Calculations on the (001) GeLaMn surface (space group P4/nmm) with DFT-r2SCAN yield a specific surface energy of 0.7 J/m2. Calculations on the (105) B₃Mn₅ surface (space group I4/mcm) with DFT-r2SCAN yield a specific surface energy of 2.5 J/m2. Calculations on As₃Ge₂Pt₅ (space group Pnma) (treated as non-magnetic) with r²SCAN+rVV10 yield a D_calc of 12.85 g/cm3, an atomisation energy per atom of 5.12 eV per atom and a total density of states (TDOS) at EF of 0.363 per eV per atom. Calculations on the (120) KO₃V surface (space group Pbcm) with r²SCAN+rVV10 yield an IP of 7.2 eV. With DFT-r2SCAN, we obtain for Pt4Si (space group Pmma) a V/N of 15 A^3/atom. Calculations on AlCuGaN₄P (space group Pc) with DFT-HSE06 yield a calculated VBM–CBM gap of 3.4 eV. With DFT-r2SCAN, we obtain for Cr₂Ge₂TiZr (space group Pmc2₁) a net spin moment of 0.1 Bohr magnetons per atom. With HSE06+D3, we obtain for Ge₃In₂Sb₂ (space group Pc) a V/N of 28 A^3/atom. Calculations on Au₂MnSn₃ (space group R-3c) with DFT-r2SCAN yield a D_calc of 9.98 g/cm3, a decomposition energy (negative if stable) of 72 meV per atom, an atomisation energy per atom of 3.41 eV per atom and a total density of states (TDOS) at EF of 0.38 per eV per atom. With DFT-r2SCAN, we obtain for FO₄Rh₃ (space group Cm) a V/N of 12 A^3/atom. With r²SCAN+rVV10, we obtain for BeC₂N₂S₂ (space group P-4m2) a D_calc of 1.98 g/cm3, a decomposition energy (negative if stable) of 312 meV per atom and an atomisation energy per atom of 5.06 eV per atom. With r²SCAN+rVV10, we obtain for NiTeSe5 (space group P1) a V/N of 23 A^3/atom. Calculations on In₃N₅Ti₂ (space group P3) with DFT-r2SCAN yield a V/N of 14 A^3/atom. With DFT-r2SCAN, we obtain for Hf2Co2Al (space group P4/mbm) a V/N of 16 A^3/atom. With r²SCAN+rVV10, we obtain for the (11-22) GaSbSn surface (space group P6₃mc) a specific surface energy of 0.6 J/m2. Calculations on Ir₂O₅Sr (space group P4₂/mnm) with r²SCAN+rVV10 yield a V/N of 12 A^3/atom.